Calculated properties

an O vacancy near the interface of HfO2/SiO2 on Si(001) (model 2), 1.1 Å into the amorphous HfO2 from interface 3, the second interface of SiO2 with HfO2, at a site bonded to 2 Hf + 1 Si by TASK (remark: one site in one model; includes a wider rearrangement of the stack; not converged with the cell's size; a lower structure may be missing; the same calculation in HSE06 missed its lab check) -> transition level above valence band of Si (+2/0) 0.58 eV